## hexagonal gallium nitride, Mg–Mn complex (Mg_{Ga}–Mn_{Ga}), lowest-energy configuration for each charge state
r2SCAN results
remark: not checked against measurements
relaxation volume for q = -1, EF at the VBM: 4.1 Å^3
charge-state -1 relaxation volume, Fermi level pinned to the conduction band edge: -1.6 Å^3
formation energy shift per percent of tensile biaxial (001) strain, q = -1, at EF = EV: -87 meV/%
lowest slope of formation energy vs. tensile strain among defect orientations, uniaxial stress along [100], charge -1, Fermi level at the valence band maximum: -49 meV/%
max. dE_f/dε over orientations (uniaxial stress ∥ [100], tensile ε > 0, q = -1, EF = E_VBM): -20 meV/%

## HfSiO4 (hafnium silicate) [I4_1/amd, no. 141], Al–Ti complex (Al_{Si}–Ti_{Hf}), lowest-energy configuration for each charge state
r2SCAN results
remark: not checked against measurements
relaxation volume for q = +1, EF at the VBM: -1.4 Å^3
charge-state +1 relaxation volume, Fermi level pinned to the conduction band edge: 2.6 Å^3

## diamond-cubic Ge [Fd-3m], Bi on Ge's site next to Bi on Ge's site, in its lowest form at each charge
HSE06 results
relaxation volume ΔV_rel of the 0 charge state: 31.2 Å^3
rate of change of formation energy with (001) in-plane biaxial tensile strain at charge 0: -184 meV/%
lowest slope of formation energy vs. tensile strain among defect orientations, uniaxial stress along [110], charge 0: -100 meV/%
strain sensitivity of the defect formation energy under [110] uniaxial tensile stress, signed maximum over orientations (q = 0): -80 meV/%

## zinc-blende ZnS [F-43m], Pb on Zn's site, in its lowest form at each charge
HSE06 results
remark: not checked against measurements
relaxation volume for q = +2, EF at the VBM: 22.5 Å^3
charge-state +2 relaxation volume, Fermi level pinned to the conduction band edge: 42.8 Å^3
formation energy shift per percent of tensile biaxial (001) strain, q = +2, at EF = EV: -87 meV/%
dE^f/dε under [110] uniaxial tension, charge state +2, EF = EV: -44 meV/%

## monoclinic hafnia [P2_1/c, no. 14], Lu–Cu complex (Lu_{Hf}–Cu_{i}), lowest-energy configuration for each charge state
DD-r2SCAN results
remark: not checked against measurements
relaxation volume for q = +2, EF at the VBM: 11.5 Å^3
charge-state +2 relaxation volume, Fermi level pinned to the conduction band edge: 14.0 Å^3
formation energy shift per percent of tensile biaxial (001) strain, q = +2, at EF = EV: -231 meV/%
dE^f/dε under [100] uniaxial tension, charge state +2, EF = EV: -95 meV/%

## zinc-blende AlAs [F-43m], Si on Al's site next to Te on As's site, in its lowest form at each charge
HSE06 results
remark: not checked against measurements
relaxation volume ΔV_rel of the 0 charge state: 7.5 Å^3
rate of change of formation energy with (001) in-plane biaxial tensile strain at charge 0: -37 meV/%
lowest slope of formation energy vs. tensile strain among defect orientations, uniaxial stress along [110], charge 0: -34 meV/%
strain sensitivity of the defect formation energy under [110] uniaxial tensile stress, signed maximum over orientations (q = 0): -3 meV/%

## beta-Si3N4 [P63/m], Mg on Si's site next to Si on N's site, in its lowest form at each charge
DD-r2SCAN results
remark: not checked against measurements
relaxation volume for q = +1, EF at the VBM: 2.5 Å^3
charge-state +1 relaxation volume, Fermi level pinned to the conduction band edge: 4.8 Å^3
formation energy shift per percent of tensile biaxial (001) strain, q = +1, at EF = EV: -198 meV/%
lowest slope of formation energy vs. tensile strain among defect orientations, uniaxial stress along [100], charge +1, Fermi level at the valence band maximum: -115 meV/%
max. dE_f/dε over orientations (uniaxial stress ∥ [100], tensile ε > 0, q = +1, EF = E_VBM): 2 meV/%

## c-boron nitride, C–C complex (C_{B}–C_{N}), lowest-energy configuration for each charge state
HSE06 results
remark: not checked against measurements
relaxation volume ΔV_rel of the 0 charge state: 0.2 Å^3
rate of change of formation energy with (001) in-plane biaxial tensile strain at charge 0: -7 meV/%
lowest slope of formation energy vs. tensile strain among defect orientations, uniaxial stress along [110], charge 0: -5 meV/%
strain sensitivity of the defect formation energy under [110] uniaxial tensile stress, signed maximum over orientations (q = 0): -3 meV/%

## silicon-I, N–Se complex (N_{Si}–Se_{Si}), lowest-energy configuration for each charge state
r2SCAN results
relaxation volume ΔV_rel of the 0 charge state: -17.8 Å^3
rate of change of formation energy with (001) in-plane biaxial tensile strain at charge 0: 136 meV/%
lowest slope of formation energy vs. tensile strain among defect orientations, uniaxial stress along [110], charge 0: -1 meV/%
strain sensitivity of the defect formation energy under [110] uniaxial tensile stress, signed maximum over orientations (q = 0): 129 meV/%

## rutile germania, Ir-on-Ge substitution (Ir_{Ge}), lowest-energy configuration for each charge state
DD-r2SCAN results
remark: not checked against measurements
relaxation volume for q = -1, EF at the VBM: 6.8 Å^3
charge-state -1 relaxation volume, Fermi level pinned to the conduction band edge: -1.5 Å^3
formation energy shift per percent of tensile biaxial (001) strain, q = -1, at EF = EV: -103 meV/%
dE^f/dε under [100] uniaxial tension, charge state -1, EF = EV: -27 meV/%

## MgO (magnesium oxide) [Fm-3m, no. 225], Ga–Li complex (Ga_{Mg}–Li_{Mg}), lowest-energy configuration for each charge state
DD-r2SCAN results
remark: not checked against measurements
relaxation volume for q = +1, EF at the VBM: -0.3 Å^3
charge-state +1 relaxation volume, Fermi level pinned to the conduction band edge: 10.0 Å^3

## cubic diamond (carbon), substitutional Hf (Hf_{C}), lowest-energy configuration for each charge state
HSE06 results
relaxation volume for q = -1, EF at the VBM: 16.3 Å^3
charge-state -1 relaxation volume, Fermi level pinned to the conduction band edge: 15.5 Å^3
biaxial strain coefficient of the defect formation energy ((001) plane, tensile positive), lowest value over all orientations, charge state -1, Fermi energy at the valence-band edge: -890 meV/%
(dE_f/dε_∥)_max over orientations, (001) biaxial strain, tension positive, q = -1, EF = E_VBM: -753 meV/%
lowest slope of formation energy vs. tensile strain among defect orientations, uniaxial stress along [110], charge -1, Fermi level at the valence band maximum: -441 meV/%
max. dE_f/dε over orientations (uniaxial stress ∥ [110], tensile ε > 0, q = -1, EF = E_VBM): -373 meV/%

## ZrSi2 (zirconium disilicide) [Cmcm, no. 63], He at a vacancy trap on the Si sublattice, most stable Si vacancy site, He with 4 Zr and 6 Si neighbors
r2SCAN results
remark: rough, from a coarse k-mesh
V_rel: -1.4 Å^3

## 4H-silicon carbide [P6_3mc, no. 186], Sc–C complex (Sc_{Si}–C_{i}), lowest-energy configuration for each charge state
DD-r2SCAN results
remark: not checked against measurements
relaxation volume ΔV_rel of the 0 charge state: 19.6 Å^3
rate of change of formation energy with (001) in-plane biaxial tensile strain at charge 0: -737 meV/%
lowest slope of formation energy vs. tensile strain among defect orientations, uniaxial stress along [100], charge 0: -343 meV/%
strain sensitivity of the defect formation energy under [100] uniaxial tensile stress, signed maximum over orientations (q = 0): -196 meV/%

## zinc-blende SiGe, Tc-on-Si substitution (Tc_{Si}), chemically ordered alloy, most stable configuration at every charge state
DD-r2SCAN results
remark: not checked against measurements
relaxation volume for q = +1, EF at the VBM: 4.7 Å^3
charge-state +1 relaxation volume, Fermi level pinned to the conduction band edge: 2.1 Å^3
formation energy shift per percent of tensile biaxial (001) strain, q = +1, at EF = EV: -33 meV/%
dE^f/dε under [110] uniaxial tension, charge state +1, EF = EV: -16 meV/%

## HfZrO4 (HZO) [Pc, no. 7], C–Ti complex (C_{O}–Ti_{Hf}), chemically ordered alloy, most stable configuration at every charge state
HSE06 results
remark: not checked against measurements
relaxation volume for q = +2, EF at the VBM: 0.0 Å^3
charge-state +2 relaxation volume, Fermi level pinned to the conduction band edge: 3.5 Å^3
formation energy shift per percent of tensile biaxial (001) strain, q = +2, at EF = EV: 2 meV/%
dE^f/dε under [100] uniaxial tension, charge state +2, EF = EV: 10 meV/%

## zinc-blende ZnSe [F-43m], N on Se's site next to a vacancy of Se, in its lowest form at each charge
DD-r2SCAN results
remark: not checked against measurements
relaxation volume for q = +1, EF at the VBM: -9.2 Å^3
charge-state +1 relaxation volume, Fermi level pinned to the conduction band edge: 2.0 Å^3
biaxial strain coefficient of the defect formation energy ((001) plane, tensile positive), lowest value over all orientations, charge state +1, Fermi energy at the valence-band edge: 6 meV/%
(dE_f/dε_∥)_max over orientations, (001) biaxial strain, tension positive, q = +1, EF = E_VBM: 45 meV/%
lowest slope of formation energy vs. tensile strain among defect orientations, uniaxial stress along [110], charge +1, Fermi level at the valence band maximum: -13 meV/%
max. dE_f/dε over orientations (uniaxial stress ∥ [110], tensile ε > 0, q = +1, EF = E_VBM): 24 meV/%

## sapphire (aluminum oxide), C–vacancy complex (C_{Al}–V_{Al}), lowest-energy configuration for each charge state
r2SCAN results
remark: not checked against measurements
relaxation volume for q = -2, EF at the VBM: 5.9 Å^3
charge-state -2 relaxation volume, Fermi level pinned to the conduction band edge: -10.0 Å^3
formation energy shift per percent of tensile biaxial (001) strain, q = -2, at EF = EV: -169 meV/%
dE^f/dε under [100] uniaxial tension, charge state -2, EF = EV: -60 meV/%

## monoclinic zirconium dioxide [P2_1/c, no. 14], C–Mg complex (C_{O}–Mg_{Zr}), lowest-energy configuration for each charge state
DD-r2SCAN results
remark: not checked against measurements
relaxation volume for q = +2, EF at the VBM: -0.3 Å^3
charge-state +2 relaxation volume, Fermi level pinned to the conduction band edge: 0.3 Å^3
formation energy shift per percent of tensile biaxial (001) strain, q = +2, at EF = EV: -4 meV/%
dE^f/dε under [100] uniaxial tension, charge state +2, EF = EV: 10 meV/%

## beta-gallium(III) oxide, Be–Zr complex (Be_{Ga}–Zr_{Ga}), lowest-energy configuration for each charge state
r2SCAN results
remark: not checked against measurements
relaxation volume ΔV_rel of the 0 charge state: -0.7 Å^3
rate of change of formation energy with (001) in-plane biaxial tensile strain at charge 0: -12 meV/%
strain derivative of the defect formation energy under uniaxial tension along [100], charge state 0: -5 meV/%

## zinc-blende GaAs [F-43m], Pd on Ga's site, in its lowest form at each charge
HSE06 results
remark: the spin is unsure
relaxation volume ΔV_rel of the 0 charge state: 0.1 Å^3
rate of change of formation energy with (001) in-plane biaxial tensile strain at charge 0: -1 meV/%
strain derivative of the defect formation energy under uniaxial tension along [110], charge state 0: 0 meV/%

## zinc-blende indium phosphide [F-43m, no. 216], N at an interstitial site (N_{i}), at the lowest point of the migration energy curve
r2SCAN results
remark: a rival form or path lies close; this method missed its lab check
relaxation volume for q = +1, EF at the VBM: 15.5 Å^3
charge-state +1 relaxation volume, Fermi level pinned to the conduction band edge: 29.2 Å^3

## wurtzite BeO [P63mc], B on Be's site next to a vacancy of Be, in its lowest form at each charge
HSE06 results
remark: not checked against measurements
relaxation volume for q = -1, EF at the VBM: 1.0 Å^3
charge-state -1 relaxation volume, Fermi level pinned to the conduction band edge: -7.1 Å^3
formation energy shift per percent of tensile biaxial (001) strain, q = -1, at EF = EV: -74 meV/%
lowest slope of formation energy vs. tensile strain among defect orientations, uniaxial stress along [100], charge -1, Fermi level at the valence band maximum: -30 meV/%
max. dE_f/dε over orientations (uniaxial stress ∥ [100], tensile ε > 0, q = -1, EF = E_VBM): -27 meV/%

## Al5W [P6_322, no. 182], N–vacancy complex (N_{i}–V_{Al}), Al(6g) vacancy
r2SCAN results
remark: probably only metastable against splitting into two defects
Ω_rel (supercell size: 216 sites): 2.9 Å^3
shortest defect–Al distance: 1.82 Å
offset of the N atom from the centre of the vacant lattice site: 1.65 Å

## quartz (silica) [P3_221, no. 154], C–Hf complex (C_{O}–Hf_{Si}), lowest-energy configuration for each charge state
DD-r2SCAN results
remark: depends on the cell's size; not checked against measurements
relaxation volume for q = +1, EF at the VBM: 13.8 Å^3
charge-state +1 relaxation volume, Fermi level pinned to the conduction band edge: 34.5 Å^3

## rhombohedral LAO [R-3c, no. 167], N–vacancy complex (N_{O}–V_{Al}), lowest-energy configuration for each charge state
r2SCAN results
remark: rough, as the host's stress is far from linear; not checked against measurements
relaxation volume for q = +2, EF at the VBM: 7.0 Å^3
charge-state +2 relaxation volume, Fermi level pinned to the conduction band edge: 5.1 Å^3
formation energy shift per percent of tensile biaxial (001) strain, q = +2, at EF = EV: -159 meV/%
lowest slope of formation energy vs. tensile strain among defect orientations, uniaxial stress along [100], charge +2, Fermi level at the valence band maximum: -109 meV/%
max. dE_f/dε over orientations (uniaxial stress ∥ [100], tensile ε > 0, q = +2, EF = E_VBM): 7 meV/%

## cubic yttria, Bi-on-Y substitution (Bi_{Y}), lowest-energy configuration for each charge state
HSE06 results
remark: not checked against measurements
relaxation volume for q = -2, EF at the VBM: 16.8 Å^3
charge-state -2 relaxation volume, Fermi level pinned to the conduction band edge: 7.5 Å^3
biaxial strain coefficient of the defect formation energy ((001) plane, tensile positive), lowest value over all orientations, charge state -2, Fermi energy at the valence-band edge: -167 meV/%
(dE_f/dε_∥)_max over orientations, (001) biaxial strain, tension positive, q = -2, EF = E_VBM: -155 meV/%
lowest slope of formation energy vs. tensile strain among defect orientations, uniaxial stress along [110], charge -2, Fermi level at the valence band maximum: -80 meV/%
max. dE_f/dε over orientations (uniaxial stress ∥ [110], tensile ε > 0, q = -2, EF = E_VBM): -45 meV/%

## cubic BAs [F-43m], interstitial Sn, in the lowest form on its migration path
PBEsol results
remark: not checked against measurements
relaxation volume ΔV_rel of the 0 charge state: 37.8 Å^3

## bixbyite In2O3 [Ia-3], interstitial vanadium (V, which isn't a vacancy), in the lowest form on its migration path
HSE06 results
remark: not checked against measurements
relaxation volume for q = +3, EF at the VBM: 11.3 Å^3
charge-state +3 relaxation volume, Fermi level pinned to the conduction band edge: 29.1 Å^3

## Pt2Al3 [P-3m1, no. 164], N at a vacancy of Pt near Pt on Al's site, replacing one 1a Al atom
r2SCAN results
Ω_rel (supercell size: 180 sites): -2.4 Å^3
shortest defect–Al distance: 1.85 Å
Q_Bader(N), defect atom: -2.44 e

## CaSi2 [R-3m], interstitial O next to a vacancy of Si, vacancy on the 6c Si site whose nearest neighbor is Si at 2.38 Å
r2SCAN results
Ω_rel (supercell size: 192 sites): -3.4 Å^3
shortest defect–Si distance: 1.70 Å
offset of the O atom from the centre of the vacant lattice site: 2.81 Å
Q_Bader(O), defect atom: -1.63 e

## MoSi2 (molybdenum disilicide) [I4/mmm, no. 139], S at an interstitial site (S_{i}), preferred site, S with 3 Si and 3 Mo as neighbors, host Si displaced from regular lattice positions
r2SCAN results
remark: rough, from a coarse k-mesh
V_rel: 19.1 Å^3